Crystal  Symmetry  Case  Functional  Remark  Hole conductivity effective mass (directional harmonic mean) [mₑ]
K₂Li₂HfS₄  C2/m  fixed K₂Li₂HfSe₄ cell  SCAN  doubtful  0.813
ZrSi₃C₄  Amm2  -  DFT (LDA)  -  1.284